Simulation summary

Calculations on N-site As (As(N)) in β-trisilicon tetranitride (N(6h) site, charge state 0, As displaced off-site on relaxation, defect density 1e20 cm⁻³, isotropic average) with HSE06 (partly with r2SCAN force constants) + T-matrix and Boltzmann transport (remark: the same calculation in r2SCAN missed its lab check; may not be converged in the phonon mesh; this method makes the pure crystal's conductivity far too high) yield an added thermal resistivity at 300 K of 8.8 m K/kW.